Calculated properties

Within PBE0-1/3, Co4As3PSeS3 (R3) is found to have a c44 of 143.4 GPa, a maximum phonon frequency at Γ (simulation cell) of 441.1 1/cm, an energy relative to the composition-weighted average of Co₄P₄SeS₃ and Co₄As₄SeS₃ in their R3 forms of -1.106 meV/atom, a Hill-averaged Poisson ratio of 0.148, a vL (polycrystal) of 6.954 km s⁻¹ and a shear sound speed (polycrystalline) of 4.469 km s⁻¹. Within PET-OMat-S (machine-learned potential), HfZrCSb (P6̄m2) is found to have a c44 of 92.43 GPa, a Hill-averaged Poisson ratio of 0.289, a vL (polycrystal) of 4.913 km s⁻¹, a shear sound speed (polycrystalline) of 2.677 km s⁻¹ and an elastic-constant Debye temperature TD of 340.7 K.